Calculated properties

Al3Ga3P2As4 (Cm) was studied in PET-OMat-S (machine-learned potential), where its E_f equals -0.44 eV per atom. Within DFT-PBE, Co21Ga2B6 (Fm-3m) is found to have an E_f of -0.20 eV per atom. NaCu3Ru2S6 (No. 12) was studied in rev-vdW-DF2, where its E_f equals -0.36 eV per atom. Within DFT-r2SCAN, ordered Si1.5Ge0.5C (No. 186) is found to have an E_f of 0.20 eV per atom.